the reaction Mo(CH2CHCH2)Cp(CO)2* → Mo(cyclo[CCHCHCHCH])(CH2CHCH2)(CO)2* + H* on Mo(321) precovered with 10.8 NH per nm² (1.67 nm² cell) was studied in harmonic transition-state theory on RPBE//rev-vdW-DF2 (remark: the barrier may be far too high, as the top wasn't joined to the reactant; any barrier to entering the layer is left out; no saddle, as the path falls straight to the products; may be too fast, as any rise to the separated fragments isn't counted), where its log10 of the reactive uptake coefficient at 300 °C, excluding site blocking by the layer equals -22.8.